Compound & Space group & Case & Theory & Remark & Result & experiment \\
\hline
Cs2NaZnF6 & Fm-3m, cubic & -0.5% biaxial strain in the (111) plane & DFT (PBEsol) & - & computed band gap 0.00 eV & - \\
monteponite (cadmium monoxide) & - & +1.5% uniaxial strain along [001] & DFT (PBEsol) & - & lowest ω_opt(Γ) (< 0 if imaginary) 216.8 cm-1 & - \\
CBr2Se4 & Pna21, orthorhombic & - & DD-RSH-CAM & - & computed band gap 2.59 eV & - \\
PtAl & P63/mmc, hexagonal & - & PET-OMat-S (machine-learned potential) & - & stiffness matrix element C44 70.53 GPa; Poisson's ratio νH in the Hill approximation 0.412 & - \\
Ti2VNi3 & R-3m & -1% uniaxial strain along [1-100] & MEAM (force field) & - & V/N 13.8 A^3/atom & - \\
Ba3Mg4Zn2Sb6 & P31m & -0.8% uniaxial strain along [11-20] & M06-SX & - & computed Eg^dir 1.293 eV & - \\
C4Cl3CoO4Si & R3, rhombohedral & - & r2SCAN+D3(BJ) & - & V/N 18.8 A^3/atom & - \\
Ba3SnS4 & P4/mmm, tetragonal & - & DD-PBE0 & - & computed Eg^dir 1.521 eV & - \\
triclinic disilver dimolybdate & - & +2% biaxial strain in the (100) plane, other dimensions held & DFT (PBEsol) & doubtful & CBM effective mass 2.07 mₑ & - \\
TaCoCu4 & F-43m, cubic & - & WC & - & D(E) averaged from about 0.2 eV below to about 0.2 eV above EF 0.415 states/eV per atom & - \\
AlB2-type hafnium diboride & P6/mmm, hexagonal & - & PET-OMAD-S (machine-learned potential) & - & E_form -1.05 eV atom⁻¹ & formation enthalpy -80 kcal/mol (298 K) \\
cobalt metal & Fm-3m, cubic & - & MEAM (force field) & - & longitudinal wave speed cL in a polycrystal 5.946 km s⁻¹; polycrystalline transverse sound velocity 3.162 km s⁻¹; θD^el 472.2 K & Debye temperature 410 K (cubic); Co (P63/mmc): longitudinal speed of sound 5.732 km/s; Co (hcp, P63/mmc): transverse speed of sound 3037 m/s (polycrystal) \\